{"formula": "the gas-phase reaction AlH2(CH3) → AlH + CH4", "xc": "CCSD(T)//PBE0-D3(BJ)", "remark": "not checked against measurements", "reaction enthalpy at 298 K [kJ/mol]": 106.0}
{"formula": "gas-phase reaction Al(CH3CH2CH2CH2)(CH3)2 → Al(C2H4)(CH3)2 + C2H5", "xc": "r²SCAN-D4//PBE0-D3(BJ)", "remark": "not checked against measurements", "reaction enthalpy at 298 K [kJ/mol]": 274.9}
{"formula": "homogeneous gas reaction in which Ru(CO)₃ oxidatively adds H₂O to afford RuH(OH)(CO)₃", "xc": "PBE0-D3(BJ)//ωB97X-D3(BJ)", "remark": "the same calculation in ωB97M-V missed its lab check on transition metals' reaction enthalpies", "enthalpy of reaction at 298 K [kJ/mol]": -105.7}
{"formula": "gas-phase reaction AlH2(SH) → AlH + H2S", "xc": "ωB97M-V//PBE0-D3(BJ)", "remark": "not checked against measurements", "reaction enthalpy at 298 K [kJ/mol]": 223.3, "reaction Gibbs free energy at 298 K and 1 bar [kJ/mol]": 186, "reaction Gibbs free energy at 500 K and 1 bar [kJ/mol]": 161, "reaction Gibbs free energy at 700 K and 1 bar [kJ/mol]": 136}